Calculations on the pre-reactive complex of MoO₂I₂ and NH₃ in their gas-phase addition to form MoO(NH₂)(OH)I₂ (singlet state) with r2SCAN-D4//ωB97X-D3(BJ) (remark: not checked against measurements) yield an enthalpy relative to the separated reactants at 298 K of -55.3 kJ mol⁻¹.

Calculations on the reactant complex of the gas-phase abstraction Rh(Me-amd)(CO)2 + OH → Rh(CH3NC(CH3)NCH2)(CO)2 + H2O (doublet; Me-amd: N,N'-dimethylacetamidinate) with PBE0-D3(BJ)//ωB97X-D3(BJ) (remark: not checked against measurements) yield an enthalpy relative to the separated reactants at 298 K of -103.5 kJ mol⁻¹.

With PW6B95-D3(BJ)//ωB97X-D3(BJ), we obtain for the product complex of the gas-phase silylation Ru(C2H5)Cp(CO)2 + SiH4 → Ru(C2H5)(SiH3)(CO)2 + CpH (singlet state) (remark: not checked against measurements) an enthalpy relative to the separated reactants at 298 K of 53.5 kJ mol⁻¹.

With PW6B95-D3(BJ)//ωB97X-D3(BJ), we obtain for the entrance-channel complex of the gas-phase TaF₅ + SiH₂I₂ → TaF₄I + SiH₂FI exchange reaction (singlet state) (remark: not checked against measurements) an enthalpy relative to the separated reactants at 298 K of -30.4 kJ mol⁻¹.

With ωB97M-V//ωB97X-D3(BJ), we obtain for the prereaction adduct in the vapor-phase silylation CuI + Si₂H₆ → Cu(SiH₃) + SiH₃I (singlet state) (remark: not checked against measurements) an enthalpy relative to the separated reactants at 298 K of -89.2 kJ mol⁻¹.

Calculations on the reactant complex of the gas-phase reaction Ru(C2H5)Cp(CO) + Si(OH)(CH3)(OSiH3)2 → RuH(OSi(CH3)(OSiH3)2)(C2H5)Cp(CO) (singlet; second reactant: a molecular model of a silanol beside a methyl; surface modeled: a low-k organosilicate) with PBE0-D3(BJ)//ωB97X-D3(BJ) (remark: not checked against measurements) yield an enthalpy relative to the separated reactants at 298 K of -45.8 kJ mol⁻¹.

With PBE0-D3(BJ)//ωB97X-D3(BJ), we obtain for the post-reaction complex of the gas-phase protolysis Co(CH₂CHCH₂)(CO)₃ + HCl → CoCl(CO)₃ + CH₃CHCH₂ (singlet state) (remark: not checked against measurements) an enthalpy relative to the separated reactants at 298 K of -65.4 kJ mol⁻¹.

With ωB97M-V//ωB97X-D3(BJ), we obtain for the reactant complex of the gas-phase ligand exchange Ta(CH3)3Cl2 + Si2H6 → TaH(CH3)2Cl2 + CH3SiH2SiH3 (singlet) (remark: not checked against measurements) an enthalpy relative to the separated reactants at 298 K of -9.2 kJ mol⁻¹.

Calculations on the entrance-channel complex of the gas-phase ScBr₃ + AlH(CH₃)₂ → ScHBr₂ + Al(CH₃)₂Br exchange reaction (singlet state) with PBE0-D3(BJ)//ωB97X-D3(BJ) (remark: not checked against measurements) yield an enthalpy relative to the separated reactants at 298 K of -141.9 kJ mol⁻¹.

Calculations on the entrance-channel complex of the gas-phase Al(CH₃)₃ + c-(OSiH₂OSiH₂OSiH₂OSiH₂) → Al(OSiH₂OSiH₂OSiH₂OSiH₂CH₃)(CH₃)₂ reaction (singlet; second reactant: a molecular model of a siloxane ring of four Si; surface modeled: silica) with ωB97M-V//ωB97X-D3(BJ) (remark: not checked against measurements) yield an enthalpy relative to the separated reactants at 298 K of -59.6 kJ mol⁻¹.

With PBE0-D3(BJ)//ωB97X-D3(BJ), we obtain for the complex of Al(CH₃)₂Cl with atomic hydrogen that precedes the gas-phase abstraction yielding Al(CH₂)(CH₃)Cl and H₂ (doublet spin state) (remark: not checked against measurements) an enthalpy relative to the separated reactants at 298 K of -33.8 kJ mol⁻¹.

Calculations on the pre-reaction complex of the gas-phase protolysis TiF₄ + CH₃CH(CH₃)OH → Ti(CH₃CH(CH₃)O)F₃ + HF (singlet state) with r2SCAN-D4//ωB97X-D3(BJ) (remark: not checked against measurements) yield an enthalpy relative to the separated reactants at 298 K of -65.2 kJ mol⁻¹.

With r2SCAN-D4//ωB97X-D3(BJ), we obtain for the reactant complex of the gas-phase reaction HfCpCl3 + SiH(NH2)3 → HfHCl3 + Si(NH2)3(cyclo[CHCHCHCHCH]) (singlet; second reactant: a molecular model of a hydride on nitride; surface modeled: silicon nitride) (remark: not checked against measurements) an enthalpy relative to the separated reactants at 298 K of -60.3 kJ mol⁻¹.

Calculations on the reactant complex of the gas-phase ligand exchange ScCp2Cl + BH3 → ScHCp2 + BH2Cl (singlet state) with ωB97M-V//ωB97X-D3(BJ) (remark: not checked against measurements) yield an enthalpy relative to the separated reactants at 298 K of -61.8 kJ mol⁻¹.

With PW6B95-D3(BJ)//ωB97X-D3(BJ), we obtain for the post-reaction complex of the gas-phase protolysis Ir(CH₂CHCH₂)(CO)₃ + CH₃OH → Ir(CH₃O)(CO)₃ + CH₃CHCH₂ (singlet state) (remark: not checked against measurements) an enthalpy relative to the separated reactants at 298 K of -5.9 kJ mol⁻¹.

Calculations on the reactant complex of the gas-phase reaction Ru(cyclo[CHCHCHCHN])(EtCp) + Si(OH)4 → Ru(cyclo[CHCHCHCHN])(OSi(OH)3) + EtCpH (singlet; second reactant: a molecular model of a silanol, in a model with no Si-H; surface modeled: silica; EtCpH: 1-ethylcyclopentadiene) with PBE0-D3(BJ)//ωB97X-D3(BJ) (remark: not checked against measurements) yield an enthalpy relative to the separated reactants at 298 K of -53.7 kJ mol⁻¹.

Calculations on the product-side complex on the gas-phase ligand-exchange pathway from InF₃ + Al(C₂H₅)₃ to In(C₂H₅)F₂ + Al(C₂H₅)₂F (singlet state) with r2SCAN-D4//ωB97X-D3(BJ) (remark: not checked against measurements) yield an enthalpy relative to the separated reactants at 298 K of -373.1 kJ mol⁻¹.

Calculations on the product complex of the gas-phase ligand exchange Ir(acac)(CO)2 + SiCl4 → IrCl(CO)2 + SiCl3OC(CH3)(CHC(CH3)(O)) (singlet; acac: acetylacetonate) with PBE0-D3(BJ)//ωB97X-D3(BJ) (remark: not checked against measurements) yield an enthalpy relative to the separated reactants at 298 K of -15.7 kJ mol⁻¹.

Calculations on the Si(CH₃)₃(OCH₃)···HOSiH₂OSiH₂OH reactant complex on the gas-phase pathway to Si(CH₃)₃(OSiH₂OSiH₂OH) + CH₃OH (singlet; path: proton relay through the neighboring OH; second reactant: a molecular model of a pair of neighbouring silanols; surface modeled: silica) with r2SCAN-D4//ωB97X-D3(BJ) (remark: not checked against measurements) yield an enthalpy relative to the separated reactants at 298 K of -49.6 kJ mol⁻¹.

With PBE0-D3(BJ)//ωB97X-D3(BJ), we obtain for the product complex of the gas-phase ligand exchange Ti(CH3CH(CH3)O)4 + AlH3 → TiH(CH3CH(CH3)O)3 + AlH2(CH3CH(CH3)O) (singlet) (remark: not checked against measurements) an enthalpy relative to the separated reactants at 298 K of -167.4 kJ mol⁻¹.

With PBE0-D3(BJ)//ωB97X-D3(BJ), we obtain for an intermediate of the gas-phase protolysis Ru(dmpd)2 + HCl → Ru(dmpd)Cl + Hdmpd (singlet, whose only reacting bonds are the old Ru-C and the new H-C; Hdmpd: 2,4-dimethyl-1,3-pentadiene, dmpd: 2,4-dimethylpentadienyl) (remark: not checked against measurements) an enthalpy relative to the separated reactants at 298 K of 31.6 kJ mol⁻¹.

Calculations on the reactant complex of the gas-phase abstraction Al(N(CH3)2)3 + OH → Al(CH3NCH2)(N(CH3)2)2 + H2O (doublet spin state) with ωB97M-V//ωB97X-D3(BJ) (remark: not checked against measurements) yield an enthalpy relative to the separated reactants at 298 K of -277.6 kJ mol⁻¹.

With PW6B95-D3(BJ)//ωB97X-D3(BJ), we obtain for the product complex of the gas-phase reaction RuCp2 + SiH(OSiH3)3 → RuHCp + Si(OSiH3)3(cyclo[CHCHCHCHCH]) (singlet; second reactant: a molecular model of a hydride; surface modeled: silica) (remark: not checked against measurements) an enthalpy relative to the separated reactants at 298 K of 59.1 kJ mol⁻¹.

With PW6B95-D3(BJ)//ωB97X-D3(BJ), we obtain for the entrance-channel complex of the gas-phase RhCl(CO)₂ + SiH₂I₂ → RhI(CO)₂ + SiH₂ClI exchange reaction (singlet state) (remark: not checked against measurements) an enthalpy relative to the separated reactants at 298 K of -91.3 kJ mol⁻¹.